DFT results

## CoTe2O5 [Pbcn]
HSE06 results
computed energy gap: 3.15 eV

## Zr2Ir [Pnma]
r²SCAN results
absorptive part of the interband relative permittivity at 3 eV: 15
absorptive part of the interband relative permittivity at 5 eV: 13

## Sc6IrP2 [P-62m]
r²SCAN results
computed band gap with SOC: 0.00 eV

## Sc6Ni2Sn [Immm]
r²SCAN results
CIELAB lightness L*: 76
a* coordinate in CIELAB color space: 2
CIE 1976 b* coordinate: 2
CIELAB chroma C*: 3

## FeNi12Sn3 [P4/mmm]
r²SCAN results
number of electrons in occupied 5p states per Sn atom: 3.0
barycentre of the filled part of the Sn 5p band referenced to the Fermi energy: -4.58 eV

## Bi2CrS4 [C2/m]
r²SCAN results
enthalpy of formation: -0.55 eV atom⁻¹

## Dy3PbC [Pm-3m]
r²SCAN results
remark: 4f levels left out
computed energy gap: 0.00 eV

## Sr2AgZn3 [Imm2]
r²SCAN results
shortest Zn–Zn distance: 2.58 Å
dNN(Ag–Zn): 2.67 Å
dNN(Sr–Zn): 3.34 Å